Task: estimate the HISS result for trigonal TiNb3S4Se4 (P3m1, #156) (at 1.5 GPa).
Answer: largest spin moment on one atom 0.645 μB

Q: What does DFT (PBEsol) give for orthorhombic WO3 (Pbcn, #60) (at 8 GPa) (remark: doubtful: the result may have an error that comes from the set-up or the analysis)?
A: The mean electron mass is 0.40 electron masses.
Experiment gives WO3 (P21/c) at ambient pressure an electron mass of 0.9 m_e (298 K, approximate value).

Task: estimate the r²SCAN+D3(BJ)-ATM result for tetragonal YCu2Sn2 (P4/nmm, #129) (-1% biaxial strain in the (001) plane).
Answer: density of states within about 0.2 eV of the Fermi level 0.312 states/eV per atom, energy relative to the unstrained cell 1.686 meV/atom and mean in-plane stress, positive in tension -1.339 GPa

Task: estimate the vdW-DF2 result for HfMoSe3Te (P3m1).
Answer: theoretical band gap 0.00 eV

Q: What does DFT (PBEsol) give for RbCdCl2Br (P4/mmm) (+2% uniaxial strain along [001])?
A: The energy relative to the unstrained cell is 1.511 meV/atom and the uniaxial stress, positive in tension is 0.929 GPa.

Q: What does r2SCAN meta-GGA give for NaLiSn4Cl10 (I422)?
A: The volume is 26.3 Å³ per atom.

Task: estimate the HSE06+D3 result for orthorhombic CS2 (Cmce, #64).
Answer: volume 29.6 Å³ per atom

Task: estimate the PET-MAD-S 1.6 (machine-learned potential) result for tetragonal KLaBr4 (P4/mmm, #123).
Answer: volume 34.3 Å³ per atom